Calculated properties

GaTeBr [Cmc2_1, No. 36] by HSE06 => computed bandgap energy 2.9 eV
CsI2Br [Pnma, No. 62] by r2SCAN+rVV10 shifted to the HSE06 gap => refractive index along the a axis at 589 nm 2.85, n (E ∥ b, λ = 589 nm) 1.79, refractive index n_c at 589 nm 2.47
Zr3Ge [I-4, No. 82] by r2SCAN => bulk modulus 114 GPa
SrYMgIn [F-43m] by r2SCAN => N(E_F) 0.54 per eV per atom
Cu3AsTe4 [I-42m] by r2SCAN+rVV10 (remark: metallic, and in good metals electrons carry most of the heat) => bulk modulus divided by modulus of rigidity 2.72, longitudinal wave velocity 3.81 km/s, transverse speed of sound 1.89 km/s, v_m 2.12 km/s, Debye temperature 213 K, minimum phonon thermal conductivity 0.48 W/(m K)
C4H3O2N2I [P2_1, No. 4] by r2SCAN+rVV10 => conduction-band effective mass along a 3.5 mₑ, electron effective mass along b 12 mₑ
AgCeSrSe2S [Cmcm, No. 63] by r2SCAN+rVV10 => average electron effective mass 1.80 mₑ
Bi2GaAu3 [Imm2, No. 44] by r2SCAN => imaginary part of the interband dielectric function at 3 eV 12, imaginary part of the interband dielectric function at 5 eV 4.8
CuTe2 [Pnnm] by r2SCAN+rVV10 => avg. Bader charge (Cu) 0.28 e, avg. Bader charge (Te) -0.14 e
CeTe2S [Cmcm] by r2SCAN+rVV10 => sulfur electric field gradient (V_zz) -3.55 ×10²¹ V/m², η of the EFG at S 0.00, unsigned quadrupole coupling constant (QCC) of S 5.96 MHz, S NQR frequency ν_NQR (highest line) 2.98 MHz
Pt2La2Ge [Immm, No. 71] by r2SCAN => Re(ε) at 633 nm 4.8, optical dielectric constant (imaginary part, 633 nm) 21
ScNiBaS3 [Cmcm, No. 63] by HSE06 => computed minimum direct band gap 1.00 eV
Zn3Pt2Ba [P6/mmm, No. 191] by r2SCAN => mean atomic volume 20 Å3/atom
AlPt2Sc [Pmmm, No. 47] by r2SCAN => σ_abs/V for a small spherical nanoparticle in water at λ = 400–700 nm 21 μm²/μm³, σ_abs/V for a small spherical nanoparticle in water at λ = 700–1350 nm 5.5 μm²/μm³
BiSc6As2S3 [C2/m, No. 12] by r2SCAN => σ_abs/V for a small spherical nanoparticle in water at λ = 400–700 nm 15 μm²/μm³, σ_abs/V for a small spherical nanoparticle in water at λ = 700–1350 nm 13 μm²/μm³
HfCaO3 [R-3c, No. 167] by r2SCAN => linear pressure coefficient of E_g 0.1 meV/GPa, computed ∂E_g/∂(ln V) -0.02 eV, computed change in the smallest direct energy gap per unit volumetric strain -0.02 eV, B 172 GPa
BeTe [R-3m] by r2SCAN+rVV10 => per-atom electron population of the occupied Te(5s) states 1.5, occupied Te 5s band centre relative to the VBM -11.05 eV, per-atom electron population of the occupied Te(5p) states 4.1, occupied Te 5p band centre relative to the VBM -2.86 eV
C22H29BO4 [P1, No. 1] by r2SCAN+rVV10 shifted to the HSE06 gap => refractive index in the long-wavelength limit 1.69, optical permittivity ε_opt 2.86, 589 nm refractive index 1.73, long-wavelength refractive-index anisotropy 0.256, birefringence Δn at 589 nm 0.307, Abbe value 22
PuCaBa2O6 [C2/m, No. 12] by r2SCAN => average electron effective mass 27.00 mₑ
SnNaS2 [R-3m, No. 166], 119Sn Mössbauer spectroscopy by r2SCAN => Sn Mössbauer isomer shift with respect to CaSnO3 or SnO2 2.77 mm/s, QS(Sn) -0.10 mm/s, tin electric field gradient (V_zz) 1.17 ×10²¹ V/m², η of the EFG at Sn 0.00
CrCa2F6 [P4_2/mnm, No. 136] by r2SCAN+U => avg. Bader charge (Ca) 1.69 e, avg. Bader charge (Cr) 1.62 e, avg. Bader charge (F) -0.83 e
AuCaBaTe3 [Cmcm, No. 63] by r2SCAN+rVV10 => ⟨V_Bader⟩(Ba) 27.9 Å3, ⟨V_Bader⟩(Ca) 14.4 Å3, ⟨V_Bader⟩(Au) 26.4 Å3, ⟨V_Bader⟩(Te) 41.3 Å3
Cu2P3O9 [Cmcm, No. 63] by HSE06 => computed minimum direct band gap 0.17 eV
Y3Rh8Bi [R3m] by r2SCAN => unscreened Drude plasma energy 3.09 eV, lowest volume plasmon energy E_p 10.25 eV, −ε′/ε″ (633 nm) 0.39, opaque-surface solar absorptance α_sol 34 %, visible light transmission (VLT) through a 10 nm film 19 %, spectral width of the indefinite-permittivity range 0.00 eV